Task: estimate the optB88-vdW//r2SCAN+rVV10 result for the reaction [C2H3O2]* + Hf(NMe2)4 → NMe2* + [C2H3O2]Hf(NMe2)3 (Hf(NMe2)4 = tetrakis(dimethylamido)hafnium) at a full inhibitor layer of acetic acid (bound by AcOH + OH* → C2H3O2* + H2O; 3.4 per nm²), less one molecule per cell, on amorphous SiO2 with 4.1 OH/nm² (supercell area of 1.45 nm²) (remark: not checked against measurements; an unconfirmed saddle; one patch of a glass that a learned potential made; the slab has a lower form).
Answer: apparent barrier (transition state vs. separated reactants) -0.83 eV and barrier height measured from the adsorbed state 0.35 eV

Task: estimate the r2SCAN+rVV10 result for the reaction MoCl5 → MoCl4* + Cl* at a full inhibitor layer of acetylacetone (enol) (bound by Hacac → C5H7O2* + ½ H2; 2.5 per nm²) on Ru(0001) (clean surface) (supercell area of 1.57 nm²) (remark: not checked against measurements; from a constrained structure, not a true saddle; the inhibitors move aside, over an unknown barrier; the top may be a constrained point on the way into the layer).
Answer: apparent barrier (transition state vs. separated reactants) -1.48 eV and change in transition-state energy on inhibition, inhibited minus uninhibited, most favourable site on each surface 4.34 eV

Q: What does r2SCAN+rVV10 give for the reaction O-[C4H12NSi]* + TiCl4 → O-TiCl3* + [C4H12NSi]Cl* at a full inhibitor layer of bis(dimethylamino)dimethylsilane (bound by SiMe2(NMe2)2 + H* → SiC4H12N* + C2H7N; 2.0 per nm²) on amorphous TiO2 with 4.1 OH/nm² (supercell area of 1.46 nm²) (remark: not checked against measurements; one patch of a glass that a learned potential made)?
A: The apparent barrier (transition state vs. separated reactants) is 0.32 eV, the barrier height measured from the adsorbed state is 0.90 eV and the E(adsorbed products) − E(separated reactants) is -0.43 eV.

Q: What does HSE06-D3(BJ)//r2SCAN+rVV10 give for the reaction [C2H3O2]* + Hf(NO3)4 → NO3* + [C2H3O2]Hf(NO3)3 at a full inhibitor layer of acetic acid (bound by AcOH + NH2* → C2H3O2* + NH3; 4.3 per nm²), less one molecule per cell, on amorphous Si3N4 with 4.3×10¹⁴ cm⁻² NH2 and 4.3×10¹⁴ cm⁻² NH (supercell area of 1.16 nm²) (remark: not checked against measurements; from a constrained structure, not a true saddle; its edge-sharing tetrahedra may be unusually reactive; one patch of a glass that a learned potential made; the slab has a lower form)?
A: The apparent barrier (transition state vs. separated reactants) is 1.11 eV and the barrier height measured from the adsorbed state is 2.26 eV.